Calculated properties

Compound	Space group	System	Theory	Remark	Result
amorphous Ru45Ta30C25	-	melt-quenched	LDA on PBEsol geometries	a learned potential made the glass	N(EF) 0.59 states/(eV atom)
molybdenum disilicide	No. 139	freestanding (110) thin film (t = 0.23 nm), 1-atomic-layer slab	RPBE on rescaled r2SCAN geometries	-	density of states at the Fermi level 0.738 states/(eV atom)
Pd2Si	P-62m	free-standing 0.9 nm thick (0001) film, 5 atomic layers, both faces Pd/Si-terminated and cut 1.75 Å above the next Pd/Si layer	RPBE on rescaled r2SCAN geometries	-	density of states at the Fermi level 0.199 states/(eV atom)
dinickel silicide	No. 62	O atoms randomly occupying interstitial sites, c = 6.2/100 per lattice site	LDA on PBEsol geometries	-	density of states at the Fermi level 0.40 states/(eV atom)
Al3Li	Pm-3m	randomly placed Al vacancies, 5.8 per 100 lattice sites, or 8% of the Al sites	LDA on PBEsol geometries	-	density of states at the Fermi level 0.35 states/(eV atom)
pentatungsten trisilicide	No. 140	randomly distributed substitutional W on Si sites, concentration 17% on the silicon sublattice, 6.2 per 100 sites overall	DFT-PBEsol	-	density of states at the Fermi level 0.59 states/(eV atom)
amorphous Al3Zr (a-Al3Zr)	-	melted and then quenched	r2SCAN on PBEsol geometries	a learned potential made the glass	N(EF) 0.43 states/(eV atom); energy above the I4/mmm crystal 0.251 eV/atom
niobium trialuminide	No. 139	disorder due to antisite defects, D0₂₂-type, Bragg-Williams order parameter 0.75, ordered: 1, random: 0	r2SCAN on PBEsol geometries	-	density of states at the Fermi level 0.34 states/(eV atom); per-atom energy increase over the pristine crystal 0.177 eV/atom
aluminum	No. 225	N atoms randomly occupying interstitial sites, c = 12.0/100 per lattice site	r2SCAN on PBEsol geometries	-	density of states at the Fermi level 0.32 states/(eV atom)
metallic rhodium	No. 225	freestanding (110) thin film (t = 0.67 nm), slab of 5 atomic layers, ordered Cl adlayer (9.8 atoms/nm²) on the top surface	PBEsol on rescaled r2SCAN geometries	functionals differ widely on its moments	density of states at the Fermi energy per conductor atom 1.97 states/(eV atom)
nickel disilicide	No. 225	N atoms randomly occupying interstitial sites, c = 2.9/100 per lattice site	r2SCAN on PBEsol geometries	-	density of states at the Fermi level 0.25 states/(eV atom)
cobalt disilicide	No. 225	randomly distributed substitutional Si on Co sites, concentration 36% on the cobalt sublattice, 12.1 per 100 sites overall	DFT-PBEsol	a cell changed shape, which a film might not allow	density of states at the Fermi level 0.29 states/(eV atom)